DFT results

Zr3Be5Zn in P-62m by r²SCAN -> magnetization M 0.00 μB/atom
AgBO2 in P2_1/c, No. 14 by r2SCAN+rVV10 -> magnetization M 0.00 μB/atom
CeGdAl2O6 in Pmc2_1, No. 26 by GGA-PBE -> magnetization M 0.60 μB/atom
CuPa2O6 in Immm, No. 71 by r²SCAN -> magnetization M 0.00 μB/atom
KInBi2 in I4/mmm, No. 139 by DFT-LDA -> magnetization M 0.00 μB/atom
Tl2Ca(CO3)2 in P-6m2, No. 187 by optB86b-vdW -> magnetization M 0.00 μB/atom
LiSrScF6 in P312 by r²SCAN -> magnetization M 0.00 μB/atom
B5C2N5 in Amm2 by r2SCANh -> magnetization M 0.00 μB/atom